Task: estimate the DFT-PBEsol result for Cu2Nb3 in I4/mmm, tetragonal (using the V3Cu2 cell parameters).
Answer: calculated VBM–CBM gap 0.00 eV

Task: estimate the DFT (LDA) result for As2SO6 in C2/c, monoclinic.
Answer: electron band mass 1.28 m₀

Q: What does LDA (VWN) give for MoHfGe4 in C2/m, monoclinic?
A: The DOS near EF (about ±0.2 eV) is 0.318 states/eV per atom.

Task: estimate the DFT-HSE06 result for InTaTe4 in P2/c.
Answer: calculated VBM–CBM gap 0.00 eV